[DFT-r2SCAN] tetragonal La2YMg5 [I4/mmm, #139]: volume dependence of the magnetic moment, ∂ln m/∂ln V = 3.17, bulk modulus (K) = 36.4 GPa
[DFT-r2SCAN] tetragonal MnCu3 [I4/mmm, #139]: volume dependence of the magnetic moment, ∂ln m/∂ln V = 0.33, bulk modulus (K) = 135 GPa